Simulation summary

Task: estimate the rev-vdW-DF2 result for CH2CH adsorbed on Al-terminated D023-ZrAl3(110) (remark: this method missed its lab check).
Answer: formation energy relative to CH4(g) and H2(g) 1.88 eV

Task: estimate the DFT-r2SCAN result for In_P near the pseudomorphic In0.5Ga0.5As/InP(001) heterointerface (5.2 Å into the InP from interface 1, at a site bonded to 4 In, Fermi level at the VBM of In0.5Ga0.5As, against tetragonal In and black P) (remark: one site in one model; not checked against measurements).
Answer: formation energy for a defect charge of +1 2.85 eV, formation energy for a defect charge of 0 2.81 eV, formation energy for a defect charge of -1 3.08 eV and formation energy for a defect charge of -2 3.77 eV